glassy SiO2, one NO molecule, at the transition state in the bottleneck of one simulation cell, within a ring of 8 Si and 8 O, centered 2.04 Å from the nearest atom of the unperturbed glass, shortest contact N···O 2.47 Å; r2SCAN+rVV10 (remark: a learned potential made the glass; the search can miss sites where the gas takes an electron or reacts); rigid-host harmonic ω_max of the guest: 1960 cm⁻¹; guest harm. vib. freq. (2nd highest, glass fixed): 270 cm⁻¹; 3rd highest harmonic frequency of the guest (host atoms fixed): 230 cm⁻¹; 4th highest harmonic vibrational wavenumber of the guest in the rigid glass: 180 cm⁻¹; 5th highest harmonic vibrational wavenumber of the guest in the rigid glass: 120 cm⁻¹